Simulation summary

According to DFT-PBE, La3GaBr3 (Pm-3m) has an E$_{form}$ of -1.50 eV per atom.
At the DFT-PBEsol level, Pd$_{2}$LiBi (No. 225) shows an E$_{form}$ of -0.43 eV per atom.